DFT-r2SCAN predicts that K2LiPaO4 (space group P2/m) has an electron mass (along b) of 2.8 m_e, an electron mass (at 8° from the normal to the ab plane) of 6.0 m_e and an electron mass (at 8° from a) of 23 m_e.
DFT-r2SCAN predicts that Zr3Rh4Si4 (space group Immm) has a shear modulus of 96.1 GPa, a Young's modulus of 248 GPa, a Poisson ratio of 0.29, a density of 7.71 g/cm³, a hydrostatic bulk modulus of 198 GPa and a universal anisotropy index of 0.23.
r2SCAN+rVV10 predicts that BaAu4Sb4 (space group P4_2/n) has a mean Bader charge (Ba) of 1.37 e, a mean Bader charge (Au) of -0.58 e and a mean Bader charge (Sb) of 0.24 e.
DFT-r2SCAN predicts that BiNb3(PO4)6 (space group R3) has a calculated least direct gap slope with log volume of -0.41 eV and a hydrostatic bulk modulus of 55.3 GPa.